First-principles data

Within PBEsol, PtAlO4 (space group I41md, #109) is found to have a density of states within about 0.4 eV of the Fermi level of 0.447 states/eV per atom.